Formula; Space group; System; Theory; Remark; E_surf [J/m^2]
HfTi2N3(001) slab; Immm; -; DFT (r2SCAN); -; 1.54
BaIr2P2; C2/c; (11-1) surface; DFT (r2SCAN); -; 1.02
W3Mo3Te8; R3; (2-1-13) surface; r2SCAN+rVV10; -; 0.58
La23TcO25(O2)11F(011) slab; Pm; -; DFT (r2SCAN); may be polar; 0.68
nickelous nitrate(101) slab; P21/c; -; r2SCAN+U+rVV10; -; 0.53
Ca3B2N4; I213; (110) surface; DFT (r2SCAN); -; 0.85
ordered In1.5Ga0.5S3(001) slab; I41/amd; another cut; DFT (r2SCAN); -; 0.39
BeRe3N6(001) slab; Cmc21; -; DFT (r2SCAN); -; 0.91
Zr6Ni7Sn6(11-20) slab; P3m1; no spin; DFT (r2SCAN); -; 1.91
CuBe3AlO5(11-20) slab; R-3m; -; r2SCAN+U; -; 1.51
ZnInAsSe(01-18) slab; R3m; -; r2SCAN+rVV10; -; 0.60
Ba4Be4Ge19(321) slab; I-43m; -; DFT (r2SCAN); may be polar; 1.01